{"formula": "rhombohedral ordered Mg₀.₅Zn₀.₅Si₀.₅Ge₀.₅O₃", "sg": "R3", "xc": "GGA-PBE", "remark": "doubtful", "hole effective mass m_h* harmonically averaged over directions [mₑ]": 2.648}
{"formula": "tetragonal La₂ScFeO₆", "sg": "P4/mmm", "case": "at p = 9 GPa", "xc": "GGA-PBE", "net spin moment [μB/atom]": 0.22}
{"formula": "LaTiAl2O6", "sg": "R32", "xc": "r²SCAN", "remark": "doubtful: it includes the strain energy of another functional's geometry", "formation energy per atom [eV atom⁻¹]": -3.28}
{"formula": "Hf3ZrS3Se5", "sg": "P3m1", "case": "+1.2% biaxial strain in the (0001) plane", "xc": "PET-OMAD-S+D3(BJ) (machine-learned potential)", "average volume per atom [Å³/atom]": 22.0}
{"formula": "tetragonal NdInOS", "sg": "P4/nmm", "xc": "MACE-MPA-0 (machine-learned potential)", "remark": "without LO-TO splitting", "top zone-centre optical mode [cm⁻¹]": 472}
{"formula": "monoclinic ordered W₀.₅Mo₀.₅S₁.₅Se₀.₅", "sg": "Cm", "case": "(100) in-plane biaxial strain of +3%, no out-of-plane cell relaxation", "xc": "r²SCAN+rVV10", "calculated min. direct gap [eV]": 1.129}
{"formula": "hexagonal CoCu", "sg": "P6̄m2", "case": "+0.8% [112̄0] uniaxial strain", "xc": "GGA-PBEsol", "remark": "doubtful", "longitudinal stress in uniaxial tension (+) or compression (−) [GPa]": 1.661}
{"formula": "HgZnOS", "sg": "P3m1", "xc": "MACE-MPA-0 (machine-learned potential)", "average volume per atom [Å³/atom]": 19.1}
{"formula": "tetragonal ordered SrHf₀.₅Zr₀.₅O₃", "sg": "P4/mmm", "case": "at p = 20 GPa", "xc": "GGA-PBEsol", "relative volume variation [%]": -9.113}
{"formula": "tetragonal ordered Hf₀.₅Zr₀.₅N", "sg": "P4/nmm", "xc": "GGA-PBE", "cell length a [angstrom]": 3.227, "cell length c [angstrom]": 9.142, "calculated density [g/cm^3]": 10.39, "average nearest-neighbor distance [angstrom]": 2.259, "distance from hafnium to the closest atom in its first coordination shell [angstrom]": 2.244, "longest Hf–neighbour distance in the first coordination sphere [angstrom]": 2.282}
{"formula": "monoclinic ordered Ga₀.₇₅Al₀.₂₅N", "sg": "Pm", "case": "+2.4% [010] uniaxial strain", "xc": "LDA", "hole effective mass m_h* harmonically averaged over directions [mₑ]": 0.601}
{"formula": "monoclinic Cu₃Al₅", "sg": "Pm", "case": "-1.2% (001) biaxial strain", "xc": "revPBE+D3(BJ)", "N(E) within ~0.2 eV of E_F [states/eV per atom]": 0.293}